tetrataenite (NiFe) by r²SCAN => Fe root mean square displacement (1D RMSD) at 298 K 0.075 Å, Ni root mean square displacement (1D RMSD) at 298 K 0.072 Å
Gd4Zr3O12 in P1 by r²SCAN => Gd root mean square displacement (1D RMSD) at 298 K 0.065 Å, Zr root mean square displacement (1D RMSD) at 298 K 0.063 Å, O root mean square displacement (1D RMSD) at 298 K 0.079 Å
tetragonal cesium azide by r²SCAN => Cs root mean square displacement (1D RMSD) at 298 K 0.181 Å, N root mean square displacement (1D RMSD) at 298 K 0.202 Å
BaAlGe (barium aluminum germanide) in P$\bar{6}$m2 by r²SCAN => Ba root mean square displacement (1D RMSD) at 298 K 0.102 Å, Al root mean square displacement (1D RMSD) at 298 K 0.169 Å, Ge root mean square displacement (1D RMSD) at 298 K 0.121 Å
Sr$_{7}$H$_{12}$Br$_{2}$ in P$\bar{6}$ by r²SCAN => Sr root mean square displacement (1D RMSD) at 298 K 0.096 Å, H root mean square displacement (1D RMSD) at 298 K 0.164 Å, Br root mean square displacement (1D RMSD) at 298 K 0.107 Å
Y$_{4}$N$_{2}$Te$_{2}$S in C2/m by r²SCAN => Y root mean square displacement (1D RMSD) at 298 K 0.080 Å, N root mean square displacement (1D RMSD) at 298 K 0.083 Å, Te root mean square displacement (1D RMSD) at 298 K 0.096 Å, S root mean square displacement (1D RMSD) at 298 K 0.084 Å
GeIrSe in P2$_{1}$ by r²SCAN => Ge root mean square displacement (1D RMSD) at 298 K 0.064 Å, Ir root mean square displacement (1D RMSD) at 298 K 0.053 Å, Se root mean square displacement (1D RMSD) at 298 K 0.060 Å
YRuSi (yttrium ruthenium silicide) in Pnma by r²SCAN => Y root mean square displacement (1D RMSD) at 298 K 0.075 Å, Ru root mean square displacement (1D RMSD) at 298 K 0.069 Å, Si root mean square displacement (1D RMSD) at 298 K 0.075 Å
RbLuS$_{2}$ (rubidium lutetium sulfide) in R$\bar{3}$m by r2SCAN+rVV10 => Rb root mean square displacement (1D RMSD) at 298 K 0.118 Å, Lu root mean square displacement (1D RMSD) at 298 K 0.084 Å, S root mean square displacement (1D RMSD) at 298 K 0.088 Å
Pd3TlH in Pm-3m by r²SCAN => Pd root mean square displacement (1D RMSD) at 298 K 0.087 Å, Tl root mean square displacement (1D RMSD) at 298 K 0.081 Å, H root mean square displacement (1D RMSD) at 298 K 0.237 Å
BaCu2F7 in C2/c by r²SCAN => Ba root mean square displacement (1D RMSD) at 298 K 0.099 Å, Cu root mean square displacement (1D RMSD) at 298 K 0.084 Å, F root mean square displacement (1D RMSD) at 298 K 0.112 Å
pentaniobium trisilicide in I4/mcm by r²SCAN => Nb root mean square displacement (1D RMSD) at 298 K 0.055 Å, Si root mean square displacement (1D RMSD) at 298 K 0.060 Å
Bi$_{2}$Ba$_{3}$Te$_{2}$S$_{4}$ in R$\bar{3}$m by r2SCAN+rVV10 => Ba root mean square displacement (1D RMSD) at 298 K 0.102 Å, Bi root mean square displacement (1D RMSD) at 298 K 0.133 Å, Te root mean square displacement (1D RMSD) at 298 K 0.114 Å, S root mean square displacement (1D RMSD) at 298 K 0.112 Å
intermetallic Mn$_{3}$Co$_{4}$Al in I4/mmm by r²SCAN => Mn root mean square displacement (1D RMSD) at 298 K 0.058 Å, Co root mean square displacement (1D RMSD) at 298 K 0.059 Å, Al root mean square displacement (1D RMSD) at 298 K 0.064 Å
GeSi$_{7}$ in P$\bar{4}$3m by r²SCAN => Ge root mean square displacement (1D RMSD) at 298 K 0.077 Å, Si root mean square displacement (1D RMSD) at 298 K 0.078 Å
Fe$_{3}$Cu$_{2}$Sr$_{4}$O$_{8}$Se$_{2}$ in I4/mmm by r²SCAN => Sr root mean square displacement (1D RMSD) at 298 K 0.088 Å, Cu root mean square displacement (1D RMSD) at 298 K 0.121 Å, Fe root mean square displacement (1D RMSD) at 298 K 0.069 Å, O root mean square displacement (1D RMSD) at 298 K 0.099 Å, Se root mean square displacement (1D RMSD) at 298 K 0.094 Å
Ag$_{2}$CdO$_{4}$ (silver cadmium oxide) in I4$_{1}$/a by r²SCAN => Ag root mean square displacement (1D RMSD) at 298 K 0.069 Å, Cd root mean square displacement (1D RMSD) at 298 K 0.088 Å, O root mean square displacement (1D RMSD) at 298 K 0.087 Å
YVSe$_{4}$ (yttrium vanadium selenide) in P$\bar{1}$ by r2SCAN+rVV10 => Y root mean square displacement (1D RMSD) at 298 K 0.127 Å, V root mean square displacement (1D RMSD) at 298 K 0.118 Å, Se root mean square displacement (1D RMSD) at 298 K 0.137 Å
CaPtGa2 in Cmcm by r²SCAN => Ca root mean square displacement (1D RMSD) at 298 K 0.100 Å, Pt root mean square displacement (1D RMSD) at 298 K 0.085 Å, Ga root mean square displacement (1D RMSD) at 298 K 0.098 Å
Lu2MgSe4 in Fd-3m by r2SCAN+rVV10 => Lu root mean square displacement (1D RMSD) at 298 K 0.101 Å, Mg root mean square displacement (1D RMSD) at 298 K 0.109 Å, Se root mean square displacement (1D RMSD) at 298 K 0.100 Å
Ba2CaF8 in Cm by r²SCAN => Ba root mean square displacement (1D RMSD) at 298 K 0.100 Å, Ca root mean square displacement (1D RMSD) at 298 K 0.106 Å, F root mean square displacement (1D RMSD) at 298 K 0.134 Å
Cr$_{5}$B$_{3}$ (chromium boride) in I4/mcm by r²SCAN => Cr root mean square displacement (1D RMSD) at 298 K 0.051 Å, B root mean square displacement (1D RMSD) at 298 K 0.062 Å
Zn$_{3}$In$_{2}$Te$_{6}$ (zinc indium telluride) in R3 by r2SCAN+rVV10 => Zn root mean square displacement (1D RMSD) at 298 K 0.133 Å, In root mean square displacement (1D RMSD) at 298 K 0.125 Å, Te root mean square displacement (1D RMSD) at 298 K 0.117 Å
TaTe4 in P4/ncc by r2SCAN+rVV10 => Ta root mean square displacement (1D RMSD) at 298 K 0.082 Å, Te root mean square displacement (1D RMSD) at 298 K 0.095 Å